Calculated properties

According to r²SCAN+rVV10, a shorted capacitor of wurtzite Zn0.67Mg0.33O (0001) between B-ended ZrB2(0001) electrodes (8 cation planes thick, ordered alloy with zigzag chains of the rarer cation, AlB2-type ZrB2 strained to fit the film, abrupt single-domain model) (remark: this method missed its lab check; carriers spilled into the film in r2SCAN+rVV10, so barriers and fields reflect a pinned band edge, not the interface; includes any change in the interface's bonding) has a change in the electron barrier on polarization switching (pointing away from the electrode minus toward it) of -2.33 eV and an effective screening length of -0.111 Å.
At the ωB97M-V//ωB97X-D3(BJ) level, Ga(CH3)3 + HN(CH3)2 → Ga(N(CH3)2)(CH3)2 + CH4 (protonolysis, gas phase) shows a Eckart tunneling factor at the highest transition state (100 °C) of 6.4, a Eckart tunneling factor at the highest transition state (200 °C) of 2.9, a Eckart tunneling factor at the highest transition state (300 °C) of 2 and a Eckart tunneling factor at the highest transition state (400 °C) of 1.6.
At the r²SCAN ΔSCF on r²SCAN+rVV10 geometries level, an O atom (bonded to Mo) of intact adsorbed MoO2Cl2 on bare wurtzite ZnO(10-10) (coverage 0.75 per nm²) (remark: not checked against measurements; partly dissociated, with a bond stretched by over 18%; at best metastable, as a reacted form is lower) shows an initial-state part of the O 1s shift (relative to O bonded to Mo in gaseous MoO2Cl2) of -0.34 eV.
According to HSE, a Sc–vacancy defect pair (Sc_Ga–V_Ga) in wurtzite gallium(III) nitride (space group #186) (0 charge state, S = 3/2, symmetry close to Cs) has a net spin on all the Ga atoms of -0.04 electrons, a net spin on all the N atoms of 3.04 electrons and a net spin on all the Sc atoms of 0.00 electrons.
At the PBEsol on HSE06 geometries level, F on O's site next to interstitial H in MgO (space group Fm-3m) (charge +1, spin 1/2, about C3v symmetry) (remark: this charge is never the stable one) shows a net spin on all the F atoms of 0.05 electrons, a net spin on all the H atoms of 0.46 electrons, a net spin on all the Mg atoms of 0.05 electrons and a net spin on all the O atoms of 0.43 electrons.
According to transition-state theory with Eckart tunneling on PW6B95-D3(BJ)//ωB97X-D3(BJ), the gas-phase reaction CH3C(O)OH + SiCl(OSiH3)3 → HCl + Si(OSiH3)3(OC(O)(CH3)) (second reactant: a molecular model of a chloride; surface modeled: silica) (remark: not checked against measurements) has a log10 of the rate constant in cm³ molecule⁻¹ s⁻¹ (100 °C, high-pressure limit) of -25.9, a log10 of the rate constant in cm³ molecule⁻¹ s⁻¹ (200 °C, high-pressure limit) of -23.8, a log10 of the rate constant in cm³ molecule⁻¹ s⁻¹ (300 °C, high-pressure limit) of -22.4 and a log10 of the rate constant in cm³ molecule⁻¹ s⁻¹ (400 °C, high-pressure limit) of -21.4.
At the finite-field PBEsol level, those unreacted Si-H bonds that were held in place (8 per cell) around the step Si-H* + HfCl4 → Si-HfCl3* + HCl on hydrogen-terminated silicon (111) with one hydrogen atom on every surface atom (supercell cross-section 1.2 nm²) (remark: not checked against measurements; each bond is taken as a local mode) shows a summed infrared intensity of their stretches (before the step, field normal to the surface) of 91 km/mol.
According to PBE0-D3(BJ)/SMD//B3LYP-D4, the aqueous cleavage of the Ge-Ge bond of Ge(OGeH3)2(GeH3)-GeH3 (a cluster model of germanium under its native oxide) by HF2⁻ (3 further explicit waters, etchant at 1 mol/L, direct path with no adduct) (remark: this method missed its lab check; in ωB97M-V/SMD it lies below a neighboring minimum, so is no barrier from that side) has a Gibbs energy of the third transition state relative to the separated reactants (H transfer, 25 °C) of 114.7 kJ/mol.
According to HSE, a B–P defect pair (B_Si–P_Si) in hafnon (hafnium orthosilicate) (ground-state configuration in each charge state) (remark: the pair may not be bound; not checked against measurements) has a lowest principal value of the elastic dipole (positive if it expands the crystal) (charge -2, Fermi level at the valence band top) of -2.2 eV, a middle principal value of the elastic dipole (positive if it expands the crystal) (charge -2, Fermi level at the valence band top) of -1.7 eV and a highest principal value of the elastic dipole (positive if it expands the crystal) (charge -2, Fermi level at the valence band top) of 2.0 eV.
At the rev-vdW-DF2 level, CHN(CH)CHCHN* on Co/Si-terminated CoSi2(110) shows a net Bader charge on the adsorbate of -2.87 e, a work function change on adsorption (one adsorbate per 1.21 nm²) of -0.67 eV and a highest harmonic wavenumber of the adsorbate of 3087 cm-1.
At the transition-state theory on ωB97M-V//r²SCAN+rVV10 with a CCSD(T) cluster correction level, the ligand transfer F* + HBr → Br* + HF, which hands Br to a top Si atom (originally bonded to 3 O and 1 F) on α-cristobalite SiO2(101) with 4.9 F per nm² (1.63 nm² cell) (remark: r2SCAN+rVV10 missed its lab check on barriers) shows a log10 of the rate of crossing the barrier in s⁻¹ (from the gas at 1 Torr, per free site, 150 °C) of -20.2, a log10 of the rate of crossing the barrier in s⁻¹ (from the gas at 1 Torr, per free site, 250 °C) of -15.9, a log10 of the rate of crossing the barrier in s⁻¹ (from the gas at 1 Torr, per free site, 350 °C) of -12.9, a log10 of the rate constant of crossing the barrier in s⁻¹ (from the adsorbed state, 150 °C) of -13.5, a log10 of the rate constant of crossing the barrier in s⁻¹ (from the adsorbed state, 250 °C) of -8.8 and a log10 of the rate constant of crossing the barrier in s⁻¹ (from the adsorbed state, 350 °C) of -5.6.
At the RPBE-D3(0) on r²SCAN+rVV10 geometries level, a single N atom on freestanding graphene with a pore formed by removing one C₆ ring and replacing the 6 edge atoms with O (remark: barely checked against measurements) shows a binding energy (at its deepest site, against the free atom, positive if bound) of 3.09 eV.